Simulation summary

DFT-HSE06 predicts that interstitial O near the interface of amorphous SiO2 on amorphous InGaZnO4 (1.6 Å into the amorphous SiO2 from interface 2, bonded to 2 O at charge +2, bonded to 2 Si at charge -2) (remark: one site in one model; one charge is only metastable; not converged with the cell's size; its depth differs with its charge; this method missed its lab check) has an ε(+1/0) − E_VBM, a-InGaZnO₄ of -0.44 eV, a depth of the (+1/0) defect level below the conduction band edge of amorphous InGaZnO₄ of 3.07 eV, an ε(+1/0) − E_VBM, a-SiO₂ of 0.61 eV and a depth of the (+1/0) defect level below the conduction band edge of amorphous SiO₂ of 6.87 eV.

DFT-r2SCAN gives an O vacancy with Mg in place of Hf beside it near the interface of amorphous HfO2 on amorphous InGaZnO4 (0.0 angstroms inside the HfO₂ (amorphous) from interface 1) (remark: one site in one model; one charge is only metastable; includes a wider rearrangement of the stack; the same calculation in HSE06 missed its lab check) an ε(0/-1) − E_VBM, a-InGaZnO₄ of 4.25 eV, an ε(0/-2) − E_VBM, a-InGaZnO₄ of 3.28 eV and an ε(-1/-2) − E_VBM, a-InGaZnO₄ of 2.32 eV.

HISS predicts that a Ga vacancy near the amorphous Al₂O₃/amorphous InGaZnO₄ interface (0.4 angstroms inside the InGaZnO₄ (amorphous) from interface 1) (remark: one site in one model; a metastable level in HSE06; the defect moves or rebonds away from this site; includes a wider rearrangement of the stack; the same calculation in HSE06 missed its lab check) has an ε(+3/+2) − E_VBM, a-InGaZnO₄ of 1.21 eV.